Simulation summary

PbI2, freestanding sheet, strained -1% along both in-plane axes
functional: GGA-PBEsol
wavenumber of the lowest-lying optical phonon at the Brillouin zone centre (negative if imaginary): 65.21 cm-1

Ge2SnC3 (space group P3m1)
functional: MACE-MPA-0 (machine-learned potential)
wavenumber of the lowest-lying optical phonon at the Brillouin zone centre (negative if imaginary): 88.67 cm-1

trigonal NbAlN2 (space group P-3m1), (0001) biaxial strain, ε = -2.4%
functional: GGA-PBE
wavenumber of the lowest-lying optical phonon at the Brillouin zone centre (negative if imaginary): 227.9 cm-1

w-BN (space group P63mc), under biaxial strain of +3% in the (0001) plane, other dimensions fixed
functional: GGA-PBE
wavenumber of the lowest-lying optical phonon at the Brillouin zone centre (negative if imaginary): 467.2 cm-1
one-third of the trace of the high-frequency dielectric tensor: 4.679
observed: unstrained BN (phase not stated): electronic permittivity = 4.5 (optical dielectric constant)

trigonal GaAlNAs (space group P3m1)
functional: SevenNet-0 (machine-learned potential)
wavenumber of the lowest-lying optical phonon at the Brillouin zone centre (negative if imaginary): 89.39 cm-1

trigonal La2O3 (space group P-3m1)
functional: LDA
wavenumber of the lowest-lying optical phonon at the Brillouin zone centre (negative if imaginary): 108.1 cm-1
one-third of the trace of the high-frequency dielectric tensor: 4.899
observed: electronic permittivity = 4 (refractive index squared)

1H-CaAlSi (space group P-6m2), +0.5% biaxial strain in the (0001) plane
functional: r²SCAN
wavenumber of the lowest-lying optical phonon at the Brillouin zone centre (negative if imaginary): 119.3 cm-1

hexagonal WMoS2Se2 (space group P-6m2)
functional: r2SCAN+D3(BJ)
wavenumber of the lowest-lying optical phonon at the Brillouin zone centre (negative if imaginary): 28.21 cm-1

rhombohedral CuSbOS (space group R3m), at p = 2 GPa
functional: GGA-PBE
wavenumber of the lowest-lying optical phonon at the Brillouin zone centre (negative if imaginary): 64.69 cm-1
one-third of the trace of the high-frequency dielectric tensor: 10.68
long-wavelength index of refraction (isotropic average): 3.268

orthorhombic CdZn2O3 (space group Imm2), (001) biaxial strain, ε = -1.5%
functional: GGA-PBEsol
wavenumber of the lowest-lying optical phonon at the Brillouin zone centre (negative if imaginary): 70.11 cm-1

rhombohedral MgHgS2 (space group R3m), (0001) biaxial strain, ε = -1.5%
functional: PET-MAD-S 1.6 (machine-learned potential)
wavenumber of the lowest-lying optical phonon at the Brillouin zone centre (negative if imaginary): 45.88 cm-1

trigonal ZrTe2 (space group P-3m1), under biaxial strain of +2% in the (0001) plane, other dimensions fixed
functional: PBE+D3(BJ)
wavenumber of the lowest-lying optical phonon at the Brillouin zone centre (negative if imaginary): 100.7 cm-1

trigonal InGaAlP3 (space group P3m1)
functional: GGA-PBEsol
wavenumber of the lowest-lying optical phonon at the Brillouin zone centre (negative if imaginary): 57.15 cm-1

hexagonal Mg2Hf3O8 (space group P63mc)
functional: SevenNet-l3i5 (machine-learned potential)
wavenumber of the lowest-lying optical phonon at the Brillouin zone centre (negative if imaginary): 58.28 cm-1

hexagonal Ga2SeS (space group P-6m2), (0001) biaxial strain, ε = -1.5%
functional: PET-OMat-S+D3(BJ) (machine-learned potential)
wavenumber of the lowest-lying optical phonon at the Brillouin zone centre (negative if imaginary): 21.23 cm-1

trigonal MgCd2GeO4 (space group P3m1)
functional: MACE-MPA-0 (machine-learned potential)
wavenumber of the lowest-lying optical phonon at the Brillouin zone centre (negative if imaginary): 32.00 cm-1